## Rb2NaLiSe2 [P-4m2]
r2SCAN-L results
hole mass (harmonic mean over directions): 1.187 m_e

## ordered Sr0.5Ca0.5WO4 [I-4, #82]
LDA results
hole mass (harmonic mean over directions): 2.293 m_e

## ZrLiRbF6 [P312, #149]
PBEsol results
remark: doubtful
hole mass (harmonic mean over directions): 5.878 m_e

## AlAuTe2 [I-42d, #122]
MVS results
hole mass (harmonic mean over directions): 0.351 m_e

## LiCsO [P4/nmm, #129]
TPSS results
remark: doubtful: it relaxed to a cell whose proportions differ from the given one's by over 8%
hole mass (harmonic mean over directions): 2.416 m_e

## ordered Cs0.5Rb0.5H [R3m, #160]
PBEsol results
hole mass (harmonic mean over directions): 0.717 m_e
shear modulus (Hill average): 7.44 GPa
Young's modulus (Hill average): 18.35 GPa
elastic constant C11: 20.61 GPa
elastic constant C12: 7.87 GPa

## Y4GaN5 [Imm2, #44]
AM05 results
hole mass (harmonic mean over directions): 2.408 m_e

## HgSb2Se2Cl2 [C2/m, #12]
r2SCAN+D3(BJ) results
remark: doubtful
hole mass (harmonic mean over directions): 2.390 m_e

## MgInAlO4 [R3m]
AM05 results
hole mass (harmonic mean over directions): 2.538 m_e

## Hg2MgS3 [P3m1, #156]
r2SCAN+rVV10 results
hole mass (harmonic mean over directions): 0.212 m_e

## ordered Pb2ZnSe1.5Te1.5 [Cm, #8]
PBEsol results
hole mass (harmonic mean over directions): 0.276 m_e

## SnHf2S3Se3 [R3, #146]
vdW-DF3-opt2 results
remark: doubtful: the gap is so narrow that the bands may be inverted
hole mass (harmonic mean over directions): 0.311 m_e

## AlLaSe2 [Pmn21, #31]
r2SCAN results
hole mass (harmonic mean over directions): 0.454 m_e

## ordered AlP0.8As0.2 [I-4m2, #119]
SCAN results
hole mass (harmonic mean over directions): 0.378 m_e

## CuMgKS2 [P2/c, #13]
vdW-DF-C09 results
hole mass (harmonic mean over directions): 1.364 m_e

## TaCs2SBr5 [I4mm, #107]
r2SCAN+rVV10 results
remark: doubtful
hole mass (harmonic mean over directions): 1.362 m_e

## Zr3Ca2O8 [C2/m, #12]
mBEEF results
remark: doubtful
hole mass (harmonic mean over directions): 2.189 m_e

## ordered SbGaS2.5Se0.5 [C2, #5]
r2SCAN results
remark: doubtful
hole mass (harmonic mean over directions): 1.120 m_e

## ordered Ba0.5Ca0.5Ge2O5 [P1, #1]
r2SCAN+D3(BJ) results
remark: doubtful
hole mass (harmonic mean over directions): 3.237 m_e

## ordered Mg0.25Cd0.75Se0.75S0.25 [R3m, #160]
WC results
hole mass (harmonic mean over directions): 0.281 m_e
highest zone-centre vibration of the computed cell: 326.3 cm⁻¹

## ordered BiSeI0.75Br0.25 [Cm, #8]
r2SCAN+D3(BJ) results
hole mass (harmonic mean over directions): 2.550 m_e
highest zone-centre vibration of the computed cell: 178.7 cm⁻¹
energy of mixing from BiSeI and BiSeBr in the P21/m structure: 1.690 meV/atom

## ordered YTa0.5Nb0.5O4 [P2, #3]
HSEsol+SOC results
hole mass (harmonic mean over directions): 1.667 m_e
shear modulus (Hill average): 80.38 GPa
Young's modulus (Hill average): 208.2 GPa
highest zone-centre vibration of the computed cell: 836.2 cm⁻¹
energy of mixing from YTaO4 and YNbO4 in the P2/c structure: 0.160 meV/atom
Poisson's ratio (Hill average): 0.295

## YLiSe2 [P-3m1, #164]
r2SCAN results
hole mass (harmonic mean over directions): 0.456 m_e

## Pb2MgS2Se [Immm, #71]
mTASK results
hole mass (harmonic mean over directions): 0.265 m_e